When P at an Ta site in a-Ru37Ta37N26 (unweighted average over sites) is calculated with PBEsol on r2SCAN geometries (remark: not checked against measurements; a learned potential made the glass; only 2 sites gave a value), the E_f of the substitutional defect relative to bulk P and bulk Ta is 1.62 eV.

We ran BEEF-vdW on rescaled rev-vdW-DF2 geometries on Nb_Al in CoAl(110) (Al/Co-terminated, site depth 4.1 Å) (remark: the same calculation in rev-vdW-DF2 missed its lab check on pure metals) and found that its E_f(Nb_Al) with respect to solid Nb and Al is 0.99 eV.

We ran BEEF-vdW on rescaled rev-vdW-DF2 geometries on a single Hf_N substitution 4.3 Å below the (100) surface of TiN (structural relaxation displaces hafnium from the site) (remark: the same calculation in rev-vdW-DF2 missed its lab check on pure metals) and found that its Hf-for-N substitution energy vs. solid Hf (Hf source) and NH3(g) less 3/2 H2 (N sink) is 10.87 eV.

When B at an Nb site in a-NbN (unweighted average over sites) is calculated with DFT (r2SCAN) (remark: not checked against measurements; a learned potential made the glass), the E_f of the substitutional defect relative to bulk B and bulk Nb is 2.35 eV.

When the Si/Ti-terminated C54-TiSi2(131) surface with one top-plane Si atom replaced by Sc (a < b < c setting) is calculated with r2SCAN+rVV10 on rescaled rev-vdW-DF2 geometries (remark: the same calculation in rev-vdW-DF2 missed its lab check on pure metals), the E_f(Sc_Si) with respect to solid Sc and Si is 0.66 eV and the segregation energy relative to the equivalent site 4.6 Å below the surface (negative if this site is favored) is -0.40 eV.

We ran PBEsol on r2SCAN geometries on B on W's site in amorphous W64B20N16 (mean over sites) (remark: not checked against measurements; a learned potential made the glass) and found that its E_f of the substitutional defect relative to bulk B and bulk W is 1.20 eV.

We ran BEEF-vdW on rescaled rev-vdW-DF2 geometries on Ta in place of one Ru atom 4.4 Å below the Ru(10-11) surface (remark: the same calculation in rev-vdW-DF2 missed its lab check on pure metals) and found that its E_f(Ta_Ru) with respect to solid Ta and Ru is -0.79 eV.

We ran RPBE on r2SCAN geometries on Be on Ti's site in amorphous TiN (mean over sites) (remark: not checked against measurements; a learned potential made the glass) and found that its E_f of the substitutional defect relative to bulk Be and bulk Ti is 1.50 eV.

When Sn at an Ti site in a-TiB2 (unweighted average over sites) is calculated with DFT (r2SCAN) (remark: not checked against measurements; a learned potential made the glass), the E_f of the substitutional defect relative to bulk Sn and bulk Ti is 4.35 eV.

When Ga substituting for one Co atom in the top layer of Co/Si-terminated CoSi2(110) is calculated with rev-vdW-DF2 (remark: this method missed its lab check on pure metals), the E_f(Ga_Co) vs. GaH3(g) − 3/2 H2(g) and FM solid Co is -1.00 eV and the segregation energy relative to the equivalent site 3.8 Å below the surface (negative if this site is favored) is -1.86 eV.

When a single iridium atom substituted into the rhodium lattice 4.0 Å beneath the (110) face is calculated with BEEF-vdW on rescaled rev-vdW-DF2 geometries (remark: the same calculation in rev-vdW-DF2 missed its lab check on pure metals), the E_f(Ir_Rh) with respect to solid Ir and Rh is -0.04 eV and the segregation energy relative to the equivalent site 5.2 Å below the surface (negative if this site is favored) is 0.00 eV.

When Mg_Si in TiSi(210) (Si/Ti-terminated, site depth 5.0 Å) (b shortest, a longest axis (b < c < a)) is calculated with r2SCAN+rVV10 on rescaled rev-vdW-DF2 geometries (remark: the same calculation in rev-vdW-DF2 missed its lab check on pure metals), the E_f(Mg_Si) with respect to solid Mg and Si is 2.79 eV.

When Zr_Nb in NbSi2(10-12) (Si-terminated, site depth 3.3 Å) is calculated with RPBE on rescaled rev-vdW-DF2 geometries (remark: the same calculation in rev-vdW-DF2 missed its lab check on pure metals), the E_f(Zr_Nb) with respect to solid Zr and Nb is 0.07 eV and the segregation energy relative to the equivalent site 4.1 Å below the surface (negative if this site is favored) is -0.16 eV.

We ran PBEsol on r2SCAN geometries on Li at an Ru site in a-Ru46W28N26 (unweighted average over sites) (remark: not checked against measurements; a learned potential made the glass; only 2 sites gave a value) and found that its E_f of the substitutional defect relative to bulk Li and bulk Ru is 0.00 eV.

We ran RPBE on r2SCAN geometries on Na at an W site in a-W64B20N16 (unweighted average over sites) (remark: not checked against measurements; a learned potential made the glass) and found that its E_f of the substitutional defect relative to bulk Na and bulk W is 2.65 eV.

We ran r2SCAN+rVV10 on rescaled rev-vdW-DF2 geometries on P_Si in ScSi(010) (Sc-terminated, site depth 0.4 Å) (b > a > c) (remark: the same calculation in rev-vdW-DF2 missed its lab check on pure metals) and found that its ΔE for host + PH3(g) → host with P in place of one Si + 3/2 H2(g) + Si(s) is -0.70 eV.

When Zr_Si in PtSi(011) (Si termination, depth 3.1 Å) (b < a < c setting) is calculated with RPBE on rescaled rev-vdW-DF2 geometries (remark: the same calculation in rev-vdW-DF2 missed its lab check on pure metals), the E_f(Zr_Si) with respect to solid Zr and Si is -0.17 eV and the segregation energy relative to the equivalent site 5.1 Å below the surface (negative if this site is favored) is -0.46 eV.

We ran PBEsol on r2SCAN geometries on K at an Zr site in a-Ru50Zr50 (unweighted average over sites) (remark: not checked against measurements; a learned potential made the glass; only 1 site gave a value) and found that its E_f of the substitutional defect relative to bulk K and bulk Zr is 4.46 eV.

When one niobium atom incorporated in delta-phase Ni2Si at the silicon lattice site 0.6 Å below the (100) surface terminated by nickel (b < a < c setting) is calculated with RPBE on rescaled rev-vdW-DF2 geometries (remark: the same calculation in rev-vdW-DF2 missed its lab check on pure metals; the clean slab may be magnetic), the E_f(Nb_Si) with respect to solid Nb and Si is 1.75 eV.

When Nb at an W site in a-W4N (unweighted average over sites) is calculated with RPBE on r2SCAN geometries (remark: not checked against measurements; a learned potential made the glass), the E_f of the substitutional defect relative to bulk Nb and bulk W is -0.32 eV.

We ran RPBE on r2SCAN geometries on Be at an Ta site in a-Ni50Ta50 (unweighted average over sites) (remark: not checked against measurements; a learned potential made the glass; only 2 sites gave a value) and found that its E_f of the substitutional defect relative to bulk Be and bulk Ta is -0.03 eV.

We ran rev-vdW-DF2 on Rh in place of one Co atom 4.3 Å below the Co/Si-terminated CoSi(100) surface (remark: this method missed its lab check on pure metals; the clean slab may be magnetic) and found that its energy to replace one cobalt atom with rhodium, using solid rhodium and ferromagnetic solid cobalt as reservoirs is -0.04 eV.

When a single palladium atom substituted into the aluminum lattice 4.7 Å beneath the (111) face is calculated with rev-vdW-DF2 (remark: this method missed its lab check on pure metals), the E_f(Pd_Al) with respect to solid Pd and Al is -1.45 eV.

We ran RPBE on r2SCAN geometries on Pt at an Ru site in a-Ru80P20 (unweighted average over sites) (remark: not checked against measurements; a learned potential made the glass) and found that its E_f of the substitutional defect relative to bulk Pt and bulk Ru is -0.15 eV.